DFT results

Task: estimate the PBEsol result for ScHfIrCo (space group F-43m) (-2% biaxial strain in the (110) plane).
Answer: DOS within ~0.2 eV of EF 0.653 states/eV per atom, average Fermi velocity 3.675 10⁵ m/s, spin polarization around the Fermi energy -2.83 %, maximum local spin moment 0.765 Bohr magnetons, magnetocrystalline anisotropy per atom (positive favours an easy axis over an easy plane) -0.021 meV atom⁻¹ and magneto-crystalline anisotropy energy (MAE) per volume (positive values favour an easy axis) -0.217 MJ/m³

Task: estimate the r2SCAN result for HfTi3C2N2 (space group Pmmm, no. 47).
Answer: E_f -1.54 eV atom⁻¹

Q: What does HSE06 give for NpCuPO (space group P4/nmm, no. 129) (+1.6% uniaxial strain along [001])?
A: The net magnetic moment μ is 0.75 μB/atom.

As measured, VC0.5 (alloy, orthorhombic, Pbcn) at ambient pressure has a band gap of 0 eV (a metal, no gap).
Q: What does HSE06 give for orthorhombic CV2 (at 10 GPa)?
A: The calculated band gap Eg is 0.00 eV.

Task: estimate the r²SCANh result for ZnLi2SiTe4 (space group I-42m).
Answer: calculated lowest direct bandgap 1.814 eV

Task: estimate the PET-OMat-S (machine-learned potential) result for OsCuC5N6O (space group I4mm, no. 107).
Answer: min. optical phonon freq. at Γ (imag. as negative) 35.75 1/cm

Task: estimate the r²SCAN+rVV10 result for C20H10N4O2 (space group P-1, no. 2).
Answer: electron effective mass 1.90 m0

Task: estimate the MACE-MPA-0 (machine-learned potential) result for ScHfP2 (space group R-3m, no. 166).
Answer: volume 18.0 A^3/atom

Task: estimate the BEEF-vdW result for AgHf2N3 (space group P-3m1, no. 164) (on the lattice of NaHf2N3).
Answer: single-crystal elastic constant C11 372.7 GPa, single-crystal elastic constant C12 148.9 GPa, single-crystal elastic constant C13 94.98 GPa, single-crystal elastic constant C33 210.5 GPa and single-crystal elastic constant C44 -32.00 GPa

Task: estimate the LDA result for Sc2SbS (space group R-3m).
Answer: min. optical phonon freq. at Γ (imag. as negative) 171.8 1/cm

Q: What does r²SCAN+D3(BJ) give for C2HgN2Se2 (space group C2/m) (at 0.5 GPa)?
A: The volume is 20.7 A^3/atom.

Q: What does SG4 give for beta-cristobalite SiO2 (space group I-42d, no. 122)?
A: The hole effective mass mh* harmonically averaged over directions is 2.812 m0.